perovskite cadmium metastannate was studied in hybrid DFT (HSE06), where its ΔHf equals -1.43 eV per atom.

Cs8LaSm7Ge8Se32 [P1] was studied in HSEsol, where its ΔHf equals -1.34 eV per atom.

Ca2FeReO6 [P21/c] was studied in DFT (r2SCAN), where its ΔHf equals -2.42 eV per atom.

Within r2SCAN+rVV10, Sc3InS [Pnma] is found to have a ΔHf of -1.15 eV per atom.

PbGe7 [P-43m] was studied in r2SCAN+rVV10, where its ΔHf equals 0.12 eV per atom.

Sc2Ti2O7 [C2/m] was studied in DFT (r2SCAN), where its ΔHf equals -3.54 eV per atom.

Within DFT (r2SCAN), Ta2N (ditantalum nitride) [P-3m1] is found to have a ΔHf of -0.91 eV per atom. When Ta2N (hexagonal) is measured, the formation enthalpy is -272.4 kJ/mol (298 K).

Within DFT (r2SCAN), ErTiSi [P4/nmm] is found to have a ΔHf of -0.75 eV per atom.

Within r2SCAN+rVV10, CuHg2BTe4 [I-4] is found to have a ΔHf of -0.01 eV per atom.

Within r2SCAN+U, Na3MoO4 [Pmn2_1] is found to have a ΔHf of -1.96 eV per atom.

Within DFT (r2SCAN), LaAsSe [Pnma] is found to have a ΔHf of -1.78 eV per atom.

Within DFT (r2SCAN), YSc2O4 [Pm] is found to have a ΔHf of -3.62 eV per atom.

Within DFT (r2SCAN), HfPd2 [I4/mmm] is found to have a ΔHf of -0.83 eV per atom.

Within r2SCAN+rVV10, Al2Si2O7 [C2/c] is found to have a ΔHf of -3.20 eV per atom. In the lab, Al2Si2O7 (metakaolinite) shows a formation enthalpy of -3341 kJ/mol (298 K).